Simulation summary

Compound  Space group  System  Method  Remark  Result
TiZr$_2$O  No. 15  -  r²SCAN+D3(BJ)-ATM  -  volume 16.4 Å³ per atom
C$_3$Si$_5$  No. 160  -  PBEsol  -  lowest optical phonon at the zone centre (negative if imaginary) 98.81 cm⁻¹
MoRbTeO$_6$  No. 149  +1% uniaxial deformation along [0001]  HSE06  -  density of states within about 0.2 eV of the Fermi level 0.168 states/eV per atom
AlZrHf  No. 194  -  HSE06  without LO-TO splitting  highest zone-center phonon 303 cm⁻¹
La$_6$N$_2$O$_2$Se$_3$S  No. 8  -  SevenNet-0 (machine-learned potential)  -  shear modulus (Hill average) 27.83 GPa; Young's modulus (Hill average) 70.94 GPa; highest zone-centre vibration of the computed cell 466.9 cm⁻¹; energy of mixing from La3NOS2 and La3NOSe2 in the C2/m structure 7.760 meV/atom; Poisson's ratio (Hill average) 0.275; longitudinal speed of sound in a polycrystal 3.952 km/s
PbOsVLi  No. 216  -  MS-PBEl  -  volume 15.5 Å³ per atom
MoZr$_5$  No. 12  -  HSE06  -  lowest optical phonon at the zone centre (negative if imaginary) -59.45 cm⁻¹
HgBeS$_2$  No. 115  -  LDA  -  formation energy -0.67 eV per atom